First-principles data

Compound	Symmetry	System	Method	Remark	Result
PbTiN2	R-3m	-	GGA-PBEsol	-	DOS within ~0.2 eV of EF 0.151 states/eV per atom; average electron speed at the Fermi level 3.197 10⁵ m/s
AlB2-type zirconium boride	-	-3.6% biaxial strain in the (0001) plane, other dimensions held	GGA-PBE	-	DOS within ~0.2 eV of EF 0.093 states/eV per atom; E_strained − E_unstrained 57.02 meV per atom; average in-plane stress (tensile positive) -26.07 GPa
LaPt5	P6/mmm	-	GGA-PBE	-	DOS within ~0.2 eV of EF 0.714 states/eV per atom
Ti4O5	I4/m	-	r2SCAN+rVV10	-	DOS within ~0.2 eV of EF 0.434 states/eV per atom
ScMn2AlAs	I4mm	on the lattice of GdMn2AlAs	r²SCAN	-	DOS within ~0.2 eV of EF 0.713 states/eV per atom; degree of spin polarisation around EF -12.49 %; maximum site-projected spin moment 3.013 μB
TaRu2Al	P4/mmm	+1.8% shear strain between [100] and [001]	GGA-PBEsol	-	DOS within ~0.2 eV of EF 0.241 states/eV per atom; average electron speed at the Fermi level 4.525 10⁵ m/s
CoPt2Ni	P3m1	-	WC	-	DOS within ~0.2 eV of EF 1.158 states/eV per atom; average electron speed at the Fermi level 3.208 10⁵ m/s; degree of spin polarisation around EF -64.91 %; maximum site-projected spin moment 1.964 μB
Ga2Al2N3As	Pm	-	WC	-	DOS within ~0.2 eV of EF 0.054 states/eV per atom
ordered Si2.5Ge0.5C2	Cm	+2.25% shear strain between [100] and [010]	GGA-PBEsol	-	DOS within ~0.2 eV of EF 0.116 states/eV per atom
IrTe2 (iridium ditelluride)	P-3m1	+1% biaxial strain in the (0001) plane	DFT-LDA	-	DOS within ~0.2 eV of EF 0.598 states/eV per atom; average electron speed at the Fermi level 5.768 10⁵ m/s
PdAuAg2	Pmm2	-2% biaxial strain in the (001) plane	r2SCAN+rVV10	doubtful: the k-mesh, or the interpolation on it, may be too coarse	DOS within ~0.2 eV of EF 0.274 states/eV per atom; average electron speed at the Fermi level 10.06 10⁵ m/s
Ru3Co2Al5	P2/m	-	PW91	-	DOS within ~0.2 eV of EF 0.634 states/eV per atom
CuSnF6	R-3	-	GGA-PBE	-	DOS within ~0.2 eV of EF 0.493 states/eV per atom; degree of spin polarisation around EF -100 %; maximum site-projected spin moment 0.775 μB
In3AuP4	Pmmm	on the lattice of In3GaP4	GGA-PBEsol	-	DOS within ~0.2 eV of EF 0.377 states/eV per atom
TaN	P-62m	-	GGA-PBEsol	-	DOS within ~0.2 eV of EF 0.100 states/eV per atom
β1-ZnPd	-	on the lattice of FePd	DFT-LDA	-	DOS within ~0.2 eV of EF 0.264 states/eV per atom; average electron speed at the Fermi level 10.60 10⁵ m/s